amorphous indium-zinc oxide (1:5 In:Zn), O atom (of a hydroxyl; neighbours Zn at 1.97 Å (which has 5 O), Zn at 2.05 Å (5 O), Zn at 2.09 Å (5 O); H at 0.969 Å; 0.97 Å from the defect) at interstitial H (charge +1; as a hydroxyl; nearest metals Zn at 2.4 Å, Zn at 2.5 Å, Zn at 2.5 Å, Zn at 2.6 Å and Zn at 2.6 Å), smeared by 1 eV, energy axis anchored to the peak position measured for ZnO / r²SCAN with half a core hole (remark: not checked against measurements; a learned potential made the glass; includes a lasting rearrangement of the glass) / O K-edge absorption cross section at the 1st of 2 peaks 1.61 Mb / O K-edge XAS intensity at the top of peak 2 of 2 (as a cross section) 0.75 Mb